DFT results

- rhombohedral AlC$_{2}$CuO$_{6}$ (space group R$\bar{3}$, No. 148): MACE-MPA-0 (machine-learned potential) volume 10 Å³ per atom
- rhombohedral AlIn$_{4}$P$_{2}$Sb$_{3}$ (space group R3m, No. 160): PBE (remark: without LO-TO splitting) highest zone-center phonon frequency 309 cm⁻¹